Calculated properties

compound & space group & case & theory & work function Φ [eV] \\
\hline
Au3In2Sb (gold indium antimonide) & No. 63 & (0 1 0) face, slab thickness = 11.1 Å & HSEsol & 4.3 \\
Fe-Co-Ga compound FeCo3Ga2 & No. 123 & (1 1 0) face, slab thickness = 6.0 Å & DFT (PBEsol) & 4.9 \\
Rh-Pt-Zn compound Rh4Pt5Zn & No. 123 & (1 1 0) face, slab thickness = 7.7 Å & r2SCAN+SOC & 5.3 \\
TiGe2 & P6222 & (11-20) surface, 10.6 Å film & DFT (PBEsol) & 4.0 \\